First-principles data

Crystal	System	Method	Result
antipolar o-phase of ZrO<sub>2</sub> with space group P 2_1/b 2_1/c 2_1/a (Pbca)	epitaxially strained to the (001) plane of the polar phase at +2% biaxial strain, in its own lowest-energy orientation	r2SCAN+rVV10	mean Bader net atomic charge on zirconium 2.69 e; mean Bader net atomic charge on oxygen -1.34 e
tetragonal (P42/nmc) ZrO2 with uncompensated vacancies on 1.56% of the O sites	clamped to the polar phase's (001) plane at 0% biaxial strain, in its own lowest orientation, Zr32O63 cell	r2SCAN+rVV10	mean Bader net atomic charge on zirconium 2.66 e; mean Bader net atomic charge on oxygen -1.35 e
antipolar orthorhombic (Pbca) HfO2 with Zr on 25% of the cation sites, with the dopants filling adjacent cation planes in turn, normal to the polar phase's b axis	stress-free, Hf24Zr8O64 cell	r2SCAN+rVV10	mean Bader net atomic charge on zirconium 2.69 e; mean Bader net atomic charge on hafnium 2.73 e; mean Bader net atomic charge on oxygen -1.36 e